Simulation summary

formula; space group; system; functional; remark; result
Ag3Sn; -; (100)-oriented film, roughly 7 Å in thickness, outermost Ag sites occupied by Pd; LDA; -; electron work function 4.88 eV
(11-20)-oriented WSiC2 surface; #160; 7.7 Å thin film; WC; doubtful: it includes the strain energy of another functional's geometry; E_surf 2.28 J m⁻²
Pb4SnS3Te2; #107; -; PBE; -; E_form -0.43 eV/atom
Ti3ZrO8; #111; -; PBEsol+U; -; average volume per atom 10.1 Å³/atom
W2MoS3Se3; #8; 2D sheet, layer number N = 1; r2SCAN+rVV10; doubtful; conduction band minimum below the vacuum level 3.68 eV
thortveitite (scandium disilicate); -; (110)-oriented surface, 5.1 Å thin film; PBE; -; conduction band minimum below the vacuum level 3.23 eV
zinc selenide; -; (110)-oriented film, roughly 8 Å in thickness, outermost Se sites occupied by O; revTPSS; -; E_vac − E_VBM 5.38 eV
Ge2NBr; #31; -; rVV10; -; E_form -0.19 eV/atom
germanium disulfide; #137; 2D sheet, 4-layer-thick film; PBE+D3(BJ); -; E_vac − E_VBM 5.63 eV
SnSi3O8; #5; Al(Si) center (site 1 of 2), site fraction 1/6; PBE+D3(BJ); -; "total magnetic moment per cell 1 Bohr magnetons; maximum site-projected spin moment 0.096 Bohr magnetons"
(101)-oriented anti-ThCr2Si2-type La2BiO2 surface; -; 7.7 Å thin film; PBEsol; -; calculated E_gap 0.00 eV
SnSi3Ge4; P3m1; P substituting for Ge (site 2 of 4), 1 in 16; LDA; -; N(E) within ~0.4 eV of EF 0.137 states/eV per atom
(11-20)-oriented Ga2PAs surface; #156; 7.8 Å thin film; PBE; -; E_vac − E_VBM 5.36 eV
GaAlO3; -; (100)-oriented film, ~12 Å thick, indexed on the ordered crystal's axes; BLYP; -; conduction band minimum below the vacuum level 3.65 eV
alpha-SnO; P4/nmm; sheet, 1 layer; PBE+D3(BJ); -; cleavage energy 0.55 J m⁻²
Fe3Ni2; -; (110)-oriented film, ~8 Å slab cut parallel to {321} of the cubic parent structure, with Ru occupying the outermost Fe sites; LDA; -; "N(E) within ~0.2 eV of EF 1.304 states/eV per atom; spin polarization near EF -13.06 %; maximum site-projected spin moment 2.496 Bohr magnetons"
ScNb2VB4; #38; -; PBE; -; N(E) within ~0.4 eV of EF 0.455 states/eV per atom
hafnon (hafnium silicate); -; (110)-oriented surface, 9.2 Å thin film; PBEsol; doubtful: it includes the strain energy of another functional's geometry; E_surf 1.49 J m⁻²
In2Ga2AlN5; #160; neutral Va(In) center (site 2 of 2), calculated in a cell of 40 atoms; LDA; doubtful: the moment doesn't fit the electron count, so bands are partly filled on this k-mesh; "total magnetic moment per cell 0.713 Bohr magnetons; maximum site-projected spin moment 0.081 Bohr magnetons"
CuPt-ordered Ga2AsSb; R3m; -; PBEsol; -; average volume per atom 25.8 Å³/atom
titanium monosilicide; -; (100)-oriented film, roughly 7 Å in thickness, outermost Ti sites occupied by Zr; LDA; -; N(E) within ~0.2 eV of EF 0.535 states/eV per atom
NiClBr; #160; 2D sheet, layer number N = 1; PBE+D3(BJ); -; "average nearest-neighbor distance 2.447 Å; thickness t measured between outermost atomic centres 2.732 Å; cell parameter a 3.550 Å"
Ge3Si7; Imm2; neutral Ge-on-Si antisite (site 4 of 4), 30-atom cell, Si-rich; PBE; doubtful: it includes the strain energy of another functional's geometry; E_form -0.03 eV
CaMg14Mn; #38; neutral Va(Mg) center (site 6 of 7), 32 atoms per supercell, pure elements as reference; LDA; doubtful: it includes the strain energy of another functional's geometry; E_form 0.80 eV
SnSiTe; #129; 2D sheet, 2-layer-thick film; r2SCAN+rVV10; -; electron work function 5.12 eV
(11-20)-oriented CdZnTe2 surface; #160; 8.9 Å thin film; PBE0@PBE; -; conduction band minimum below the vacuum level 3.02 eV
MgTe3; #113; -; r2SCAN; -; average volume per atom 36.1 Å³/atom
LiPd7; #225; Ga(Li) center, site fraction 1/4; r2SCAN; doubtful; N(E) within ~0.4 eV of EF 1.081 states/eV per atom
(11-20)-oriented In2PSb surface; #156; 4.4 Å thin film; PBE; -; E_vac − E_VBM 5.22 eV
SnGe3O8; #47; -; PBE; -; calculated E_gap 0.43 eV
WMo2S6; Cm; sheet, 2 layers; optB88-vdW; doubtful; conduction band minimum below the vacuum level 4.24 eV
In2Al5; R-3m; (11-20) surface, 7.7 Å film; PBE; -; "average nearest-neighbor distance 2.822 Å; slab thickness d between the centres of the outermost atoms 6.891 Å; min. internuclear distance 2.689 Å"